Simulation summary

## Ca-Pt-Zn compound CaPtZn2 (P4/mmm)
rev-vdW-DF2 results
average volume per atom: 18 A^3/atom

## Sc3In3Ga2N8 (scandium indium gallium nitride) (P2/m), -1.2% (010) biaxial strain
DFT-r2SCAN results
a: 5.415 Å
b lattice parameter: 6.422 Å
cell parameter along the c axis: 5.478 Å
D_calc: 6.774 g/cc
mean nearest-neighbour distance: 2.200 Å
shortest Sc–neighbor distance in the first coordination shell: 2.203 Å

## AlTlP2 (aluminum thallium phosphide) (I-42d)
DFT-r2SCAN results
formation energy per atom: -0.3 eV atom⁻¹

## Mg-Sc-Cu-Ag compound MgScCu3Ag (R3m)
HSE12s results
theoretical bandgap: 0.0 eV